Calculated properties

r²SCAN on r²SCAN+rVV10 geometries predicts that a surface Mo atom (bonded to O and 10 Mo; 1.2 Å below the surface's top heavy atom; one of 8 alike) of Mo(110) surface with a 1/2 ML (2×1) oxygen overlayer in threefold sites has a Bader charge of Mo (ground state) of 0.37 e and a Bader charge of Mo (with the core hole, counting its charge) of -0.07 e.
transition-state theory on r²SCAN+rVV10 predicts that the reaction O-H* + Hf(NMe2)4 → O-Hf(NMe2)3* + HNMe2 (Hf(NMe2)4 = tetrakis(dimethylamido)hafnium) at a full inhibitor layer of iodoethane (bound by EtI → C2H5* + I*; 1.7 per nm²) on amorphous HfO2 with 6.7 OH/nm² (10 Pa gas pressure, 1.19 nm² cell) (remark: not checked against measurements; one patch of a glass that a learned potential made; other bonds change too; with estimated vibrations) has a log10 of the reverse rate constant in s⁻¹ (250 °C) of 8.6, a Arrhenius activation energy of desorption of the gaseous product (250 °C) of 0.93 eV, a log10 of the prefactor of desorption of the gaseous product in s⁻¹ (250 °C) of 19.2, a log10 of the rate constant of desorption of the gaseous product in s⁻¹ (250 °C) of 10.3 and a log10 of the reaction probability per collision (250 °C) of 0.0.